r2SCAN predicts that the point defect Fe_{i} in ordered In0.25Al0.75P [P-43m] (chemically ordered alloy) (remark: a lower state may be missing) has a local magnetic moment on the Fe atom in charge state +1, within its PAW sphere of 2.61 Bohr magnetons and a local magnetic moment on the Fe atom in charge state 0, within its PAW sphere of 2.01 Bohr magnetons.